DFT-r2SCAN predicts that the (131) surface of ZnTa2O6 in Pbcn (ending in 2 O over O and 2 O, from the bulk band edges) has a VBM depth below vacuum of 7.68 eV. DFT-HSE06 gives the (110) face of wurtzite-derived Zn3MoN4 (top layer Zn, then N and Zn, from the bulk band edges) a VBM depth below vacuum of 6.02 eV. DFT-r2SCAN gives the (101) surface of Sr3BCNCl2 in Pnma (ending in half a plane of Sr over C, half a plane of Sr and Cl, from the bulk band edges) a VBM depth below vacuum of 3.05 eV. DFT-r2SCAN gives the (100) surface of CuIn2PS2 in I-4m2 (ending in CuIn2PS2 over CuIn2PS2, from the bulk band edges) a VBM depth below vacuum of 4.92 eV. DFT-HSE06 predicts that the (101) surface of Sr2ZnWO6 in I4/m (ending in half a plane of Zn over O, from the bulk band edges) has a VBM depth below vacuum of 5.99 eV. DFT-HSE06 gives the (010) face of K2PdSe2 in Immm (top layer Se, then K2Pd, from the bulk band edges) a VBM depth below vacuum of 5.69 eV. DFT-HSE06 predicts that the (10-11) surface of NaBS2 in R-3c (ending in S over BS, from the bulk band edges) has a VBM depth below vacuum of 6.53 eV. DFT-HSE06 predicts that the (110) face of ordered Cd0.75Zn0.25Se in P-43m (top layer CdZnSe2, then Se, from the bulk band edges) has a VBM depth below vacuum of 6.32 eV.